Simulation summary

* gas-phase reaction WF6 + cyclo[NHSiH2NHSiH2] → W(NHSiH2NHSiH2F)F5, second reactant: a molecular model of a silazane ring of two Si; surface modeled: silicon nitride: ωB97X-D3(BJ) Hirshfeld charge of the tungsten atom in the product 0.93 e, Hirshfeld atomic charge of the silicon at the reaction centre in the product 0.45 e
* homogeneous gas reaction WO₂Cl₂ + BH₃ → WH(O)(BH₂O)Cl₂ (addition route): ωB97X-D3(BJ) Hirshfeld charge of the tungsten atom in the product 0.73 e, Hirshfeld charge of the boron atom in the product 0.24 e
* the gas-phase reaction WF6 + cyclo[OSiH2OSiH2] → W(OSiH2OSiH2F)F5, second reactant: a molecular model of a siloxane ring of two Si; surface modeled: silica: ωB97X-D3(BJ) Hirshfeld charge of the tungsten atom in the product 0.97 e, Hirshfeld atomic charge of the silicon at the reaction centre in the product 0.49 e